{"compound": "trigonal yttrium oxyfluoride", "system": "K on the Y site", "method": "HSE06", "remark": "this charge state isn't settled", "nearest-neighbor K-F distance (charge state -1) [Å]": 2.44, "displacement of K from the lattice site in charge state -1 [Å]": 0.21}
{"compound": "CaF2", "space_group": "Fm-3m", "system": "interstitial K", "method": "r2SCAN", "nearest-neighbor K-F distance (charge state +1) [Å]": 2.40}